With DFT-r2SCAN, we obtain for the (10-12) surface of Cd3NiCr8S16 (P63mc) an E_surf of 0.91 J/m^2.